rVV10 gives a chlorine-on-oxygen substitution (ClO) (site 3 of 3) in CrO$_{3}$ [Ama2] (1 in 24) a total spin magnetic moment of the cell of 1 Bohr magnetons and a highest spin magnetic moment among all atomic sites of 0.214 Bohr magnetons.

GGA-PBE predicts that the (0 1 0) surface of In$_{4}$NPAs$_{2}$ [Cm] (4.1 Å film) has an average nearest-neighbor distance ⟨d$_{NN}$⟩ of 2.336 Å, a distance between the top and bottom atomic planes of the slab of 3.553 Å and a minimum distance between any two atoms of 2.084 Å.

GGA-PBEsol gives the (1 0 0) surface of Cr$_{2}$Ti$_{3}$N$_{5}$ [C2/m] (16.7 Å film) a vacuum work function of 4.81 eV.

GGA-PBEsol predicts that CdZn$_{5}$Mg$_{2}$O$_{8}$ [P1] has a V/N of 12.3 Å³/atom.